| compound | symmetry | case | method | remark | result | lab value |
|---|---|---|---|---|---|---|
| La₂AuZnGe₂ | P6̄m2 | - | PET-MAD-S 1.6 (machine-learned potential) | - | elastic tensor component C44 39.29 GPa; largest normal-mode wavenumber at the simulation cell's Brillouin-zone center 205.4 cm-1; Poisson's ratio (Voigt–Reuss–Hill average) 0.257; longitudinal wave velocity of the polycrystalline aggregate 3.922 km s⁻¹; polycrystalline transverse sound velocity 2.244 km s⁻¹; elastic Debye temperature θD 258.6 K | - |
| AgGaS₂ | P4̄m2 | - | hybrid DFT (HSE06) | - | modulus of rigidity (Hill average) 23.96 GPa; VRH Young's modulus 64.07 GPa; elastic tensor component C11 110.8 GPa; elastic tensor component C12 28.39 GPa; elastic tensor component C13 53.61 GPa; elastic tensor component C33 97.68 GPa | AgGaS2 (I-42d): shear modulus 19 GPa, Young's modulus 52 GPa |
| Os₄Al | I4/m | - | DFT (LDA) | - | electronic DOS in a window of about ±0.4 eV centered on the Fermi energy 0.958 states/eV per atom | - |
| Y₄O | C2/c | - | vdW-DF-cx | - | electronic DOS in a window of about ±0.4 eV centered on the Fermi energy 1.261 states/eV per atom | - |
| Hf₃Nb₃Sn₂ | R32 | superlattice period 1 + 1 | r²SCAN+D3(BJ)-ATM | - | ΔHf -0.23 eV/atom | - |
| TaSe₂ | R3̄m | - | r²SCAN+D3(BJ) | - | electronic DOS in a window of about ±0.4 eV centered on the Fermi energy 0.471 states/eV per atom | - |
| Ru₂Ge | Pnma | - | r²SCAN+D3(BJ) | - | electronic DOS in a window of about ±0.4 eV centered on the Fermi energy 0.810 states/eV per atom | - |
| CaMnAsH | P4/nmm | - | DFT (PBEsol) | - | volume 14.6 Å³ per atom | - |
| TiVB2 | Pmc21 | 1 + 1 superlattice | MACE-MPA-0 (machine-learned potential) | - | ΔHf -0.85 eV/atom | - |
| YLuGe2 | Pmma | 1 + 1 superlattice | HSEsol+SOC | - | calculated energy band gap 0.00 eV | - |
| In4HgSeTeS | P2/m | 3 + 3 superlattice | DFT (r2SCAN) | - | mean Te–neighbor distance (6 nearest neighbors) 3.109 Å; mean S–neighbor distance (6 nearest neighbors) 2.898 Å | - |
| Mo₂NiPt | Pmm2 | superlattice period 1 + 1 | hybrid DFT (HSE06) | - | electronic DOS in a window of about ±0.4 eV centered on the Fermi energy 0.511 states/eV per atom | - |
| CaRhSiN | P4/nmm | - | HISS | - | calculated energy band gap 0.00 eV | - |
| Pt₃Cu₂ | R3̄m | - | r²SCAN+D3(BJ)-ATM | - | ΔHf -0.05 eV/atom | - |
| SrMgO₄ | C2 | - | hybrid DFT (HSE06) | - | ΔHf -1.72 eV/atom | - |
| MnCu₄ZnGa₂ | P4/mmm | - | MACE-MPA-0 (machine-learned potential) | - | ΔHf -0.07 eV/atom | - |
| Ge₂AsP | Amm2 | superlattice period 1 + 1 | DFT (PBEsol) | - | ΔHf 0.01 eV/atom | - |
| L1₁-ordered PtCu | - | - | DFT (r2SCAN) | - | volume 13.7 Å³ per atom | - |
| Sc2RuCu | Fm-3m | - | DFT (r2SCAN) | - | electronic DOS in a window of about ±0.4 eV centered on the Fermi energy 0.513 states/eV per atom | - |
| WCo₄Cu | F4̄3m | - | EAM (force field) | - | modulus of rigidity (Hill average) 71.42 GPa; VRH Young's modulus 189.1 GPa; elastic tensor component C11 253.1 GPa; elastic tensor component C12 142.4 GPa; elastic tensor component C44 84.71 GPa; largest normal-mode wavenumber at the simulation cell's Brillouin-zone center 461.1 cm-1 | - |
| HfRuSi | P6̄m2 | - | optB88-vdW | - | ΔHf -0.63 eV/atom | - |
| Cu₂AlGaS₄ | P222₁ | superlattice period 2 + 2 | DFT (PBEsol) | - | volume 18.2 Å³ per atom | - |
| SnHgSe₂ | - | two-dimensional crystal, parallel-stacked bilayer with Se in the hollow position | r²SCAN+D3(BJ) | doubtful | electron affinity χ 4.22 eV | - |
| Tm2PdPtSb2 | P-4m2 | 1 + 1 superlattice | hybrid DFT (HSE06) | doubtful | calculated energy band gap 0.31 eV | - |